Computed values

[r2SCAN meta-GGA] orthorhombic Li7Zn4GaN6 in C222: calculated band gap = 1.59 eV
[r2SCAN meta-GGA] tetragonal Nb6AlBi in I4/mmm: density = 8.27 g/cm³, energy above competing phases = 55 meV/atom, cohesive energy = 5.66 eV/atom, states at Fermi level = 0.66 per eV per atom
[r2SCAN meta-GGA] trigonal Zr2Ag2Al in P-3m1: density = 7.23 g/cm³, energy above competing phases = 259 meV/atom, cohesive energy = 4.15 eV/atom, states at Fermi level = 0.91 per eV per atom
[r2SCAN+rVV10] trigonal Na2Pt2In in P-3m1: volume = 21.2 Å³/atom
[DFT (PBEsol)] orthorhombic TiVB3(151) surface in Cmcm: surface energy = 3.75 J/m2
[r2SCAN+rVV10] monoclinic Ba2MgO3 in C2/c: formation energy = -2.87 eV/atom
[r2SCAN meta-GGA] Sr8Fe8O23 in I4/mmm: bulk modulus = 159 GPa
[r2SCAN meta-GGA] trigonal MgAl2Ge2 in P-3m1: volume = 19.6 Å³/atom